La2 Mg1 Zn1 (space group Fm$\bar{3}$m), (110)-oriented surface, 13.4 Å film | r²SCAN | surface energy γ 0.79 J/m^2
Ga1 Pt12 Y3 (space group P4/mmm), point defect $\mathrm{V_{Pt}}^{×}$ (site 5 of 5), 32-atom cell | r²SCAN | average outward displacement of the defect's nearest neighbors -0.065 Å | maximum displacement of a host atom from its unrelaxed position 0.186 Å
α-iron, point defect $\mathrm{Ta_{Fe}}$, 12.5% Ta | GGA-PBEsol | N(E) within ~0.4 eV of E$_F$ 0.744 states/eV per atom | degree of spin polarisation around E$_F$ 10.28 % | cell spin magnetic moment 14.02 μB | largest on-site spin moment 2.386 μB
Ba1 Ga2 Si2 (space group Cmcm), (100)-oriented surface, 4.3 Å film | r²SCAN | mean nearest-neighbour (NN) spacing 2.582 Å | vertical distance between the film's topmost and bottommost nuclei 2.626 Å | closest atom–atom distance 2.390 Å